Calculated properties

* MgHgSe2 (space group Cm), (010) surface, 4.3 Å film: hybrid DFT (HSE06) surface energy 0.3 J/m2
* Fe4Co (space group Fmmm), (010) surface, 5.9 Å film: DFT (r2SCAN) surface energy 2.6 J/m2